Calculated properties

We ran HSE06 on the neutral Te vacancy (site 2 of 4) in a sheet of WMo3Se4Te4 (72-atom simulation cell) and found that its height between the outermost atoms is 3.708 Å, its mean outward shift of the defect site's first shell of neighbours is -0.057 Å and its largest shift of a host atom is 0.222 Å.
We ran HSE06 on a Se substitutional on Te in a sheet of WTe2 (7.14% Se-doped) and found that its height between the outermost atoms is 3.675 Å, its mean distance from the doped site to its 3 nearest neighbours is 2.531 Å and its change in area per atom is -1.008 %.
We ran PBEsol on a (110)-cut slab of PbZrF6 (roughly 9 Å in thickness, outermost F sites occupied by H) and found that its height between the outermost atoms is 9.042 Å and its distance from a replaced site to the nearest atom of the rest of the film is 1.899 Å.
When a Hf substitutional on Zr in a sheet of ZrSe2I2 (25% Hf-doped) is calculated with HSE06, the height between the outermost atoms is 4.268 Å, the mean distance from the doped site to its 8 nearest neighbours is 2.861 Å and the change in area per atom is -0.204 %.
When a neutral Cl vacancy in a sheet of PdCl2 (36-atom cell) is calculated with HSE06, the height between the outermost atoms is 3.321 Å, the mean outward shift of the defect site's first shell of neighbours is -0.002 Å and the largest shift of a host atom is 1.101 Å.
When the neutral Te vacancy in a sheet of Ti2SiAsTe2 (24-atom simulation cell) is calculated with r2SCAN, the height between the outermost atoms is 6.658 Å, the mean outward shift of the defect site's first shell of neighbours is 0.116 Å and the largest shift of a host atom is 0.118 Å.
We ran HSE06 on a neutral Se-on-S antisite defect (site 2 of 2) in a sheet of Pt3TeS4Se (36-atom simulation cell) and found that its height between the outermost atoms is 2.735 Å, its mean outward shift of the defect site's first shell of neighbours is 0.012 Å and its largest shift of a host atom is 0.040 Å.
We ran HSE06 on the neutral S vacancy (6-fold site) in a sheet of Sb2STe2 (40-atom simulation cell) and found that its height between the outermost atoms is 7.890 Å and its mean outward shift of the defect site's first shell of neighbours is 0.016 Å.
When a neutral N vacancy in a sheet of GaBNP (32-atom cell) is calculated with PBEsol, the height between the outermost atoms is 3.376 Å and the largest shift of a host atom is 0.310 Å.
When a neutral Bi-on-Br antisite defect in a sheet of BiSeBr (36-atom simulation cell) is calculated with HSE06, the height between the outermost atoms is 3.907 Å, the mean outward shift of the defect site's first shell of neighbours is -0.008 Å and the largest shift of a host atom is 0.166 Å.
We ran r2SCAN on the neutral In vacancy (next to 1 In and 3 S) in a sheet of In2TeS (36-atom simulation cell) and found that its height between the outermost atoms is 5.655 Å, its mean outward shift of the defect site's first shell of neighbours is -0.691 Å and its largest shift of a host atom is 1.719 Å.
We ran r2SCAN on a neutral Zr-on-Te antisite defect in a sheet of ZrTe (36-atom simulation cell) and found that its height between the outermost atoms is 4.426 Å, its mean outward shift of the defect site's first shell of neighbours is 0.039 Å and its largest shift of a host atom is 0.157 Å.
We ran HSE06+D3 on a sheet of InGaS2Se (space group Cmc21) (3 layers) (remark: doubtful: the cell may not be fully relaxed) and found that its height between the outermost atoms is 27.06 Å and its mean spacing of the layers is 9.843 Å.
We ran PBEsol on the neutral Sn vacancy in a sheet of SnTiO3 (30-atom simulation cell) and found that its height between the outermost atoms is 4.608 Å, its mean outward shift of the defect site's first shell of neighbours is 0.162 Å and its largest shift of a host atom is 1.367 Å.
When the neutral Te vacancy (next to 3 Pb) in a sheet of PbZnTe2 (36-atom simulation cell) is calculated with r2SCAN, the height between the outermost atoms is 5.410 Å, the mean outward shift of the defect site's first shell of neighbours is -0.259 Å and the largest shift of a host atom is 0.319 Å.
When an Y substitutional on Am in a sheet of AmOBr (25% Y-doped) is calculated with PBEsol, the height between the outermost atoms is 5.616 Å, the mean distance from the doped site to its 4 nearest neighbours is 2.217 Å and the change in area per atom is -0.402 %.
When a neutral S-on-Sn antisite in a sheet of HfSnSSe3 (24-atom cell) is calculated with HSE06, the height between the outermost atoms is 3.219 Å, the mean outward shift of the defect site's first shell of neighbours is -0.037 Å and the largest shift of a host atom is 0.264 Å.
We ran HSE06 on the neutral Te vacancy (3-fold site) in a sheet of Te2Se (48-atom simulation cell) (remark: doubtful: the cell may not be fully relaxed) and found that its height between the outermost atoms is 3.755 Å, its mean outward shift of the defect site's first shell of neighbours is -0.009 Å and its largest shift of a host atom is 0.494 Å.
We ran PBEsol on a (100)-cut slab of Ba2OHI (~12 Å thick, indexed on the ordered crystal's axes, outermost Ba replaced by Ca) and found that its height between the outermost atoms is 9.856 Å and its distance from a replaced site to the nearest atom of the rest of the film is 2.159 Å.
We ran r2SCAN on a neutral Rh vacancy in a sheet of GeRhTe3 (30-atom cell) and found that its height between the outermost atoms is 3.622 Å, its mean outward shift of the defect site's first shell of neighbours is 0.234 Å and its largest shift of a host atom is 0.242 Å.
We ran PBEsol on the neutral Se vacancy (next to 1 Sb and 2 Ti) in a sheet of TiSbSe4 (36-atom simulation cell) and found that its height between the outermost atoms is 3.320 Å, its mean outward shift of the defect site's first shell of neighbours is 0.376 Å and its largest shift of a host atom is 0.513 Å.
When a neutral Se vacancy (next to 1 Sn and 2 Ta) in a sheet of TaSn2Se6 (27-atom cell) is calculated with r2SCAN, the height between the outermost atoms is 3.579 Å, the mean outward shift of the defect site's first shell of neighbours is 0.408 Å and the largest shift of a host atom is 0.601 Å.
When a neutral Mo vacancy in a sheet of NbMoSe4 (36-atom cell) is calculated with r2SCAN, the height between the outermost atoms is 3.666 Å, the mean outward shift of the defect site's first shell of neighbours is 0.018 Å and the largest shift of a host atom is 0.259 Å.
When the neutral Zr vacancy in a sheet of ZrS2Br2 (30-atom simulation cell) is calculated with HSE06, the height between the outermost atoms is 4.356 Å, the mean outward shift of the defect site's first shell of neighbours is -0.025 Å and the largest shift of a host atom is 0.657 Å.
We ran r2SCAN on a neutral Li vacancy in a sheet of LiZnCl3 (40-atom cell) and found that its height between the outermost atoms is 7.736 Å, its mean outward shift of the defect site's first shell of neighbours is 0.033 Å and its largest shift of a host atom is 0.179 Å.
When the neutral Cl vacancy in a sheet of TeAsCl (36-atom simulation cell) is calculated with PBEsol, the height between the outermost atoms is 3.263 Å, the mean outward shift of the defect site's first shell of neighbours is -0.035 Å and the largest shift of a host atom is 0.150 Å.
We ran r2SCAN on the neutral Te vacancy (site 1 of 6) in a sheet of BiIn2SbTe6 (20-atom simulation cell) and found that its height between the outermost atoms is 7.462 Å, its mean outward shift of the defect site's first shell of neighbours is 0.103 Å and its largest shift of a host atom is 0.757 Å.
When a Br substitutional on I in a sheet of NbO2I (12.5% Br-doped) is calculated with HSE06, the height between the outermost atoms is 7.331 Å, the mean distance from the doped site to its 3 nearest neighbours is 2.768 Å and the change in area per atom is -0.388 %.
We ran r2SCAN on the neutral Mn vacancy in a sheet of MnAsS4 (36-atom simulation cell) and found that its height between the outermost atoms is 2.875 Å, its mean outward shift of the defect site's first shell of neighbours is 0.197 Å and its largest shift of a host atom is 0.214 Å.
When a neutral Se-on-Ni antisite defect (10-fold site) in a sheet of Ni5AlSe2 (32-atom simulation cell) is calculated with r2SCAN, the height between the outermost atoms is 6.808 Å, the mean outward shift of the defect site's first shell of neighbours is 0.123 Å and the largest shift of a host atom is 0.599 Å.
When a 2D sheet of C2N2H5Cl (space group #36) (layer number N = 1) is calculated with HSE06+D3, the height between the outermost atoms is 2.826 Å, the lattice constant a is 5.309 Å and the lattice constant b is 8.876 Å.